First-principles data

isolated neutral Os–Hg diatomic system, unrestricted formalism, lowest electronic state obtained; scalar-relativistic r²SCAN; expectation value of the S² operator with the atoms 1 Å apart 2.02; expectation value of the S² operator with the atoms 1.1 Å apart 2.01; expectation value of the S² operator with the atoms 1.2 Å apart 2.01; expectation value of the S² operator with the atoms 1.3 Å apart 2.01; expectation value of the S² operator with the atoms 1.4 Å apart 2.02; expectation value of the S² operator with the atoms 1.5 Å apart 2.05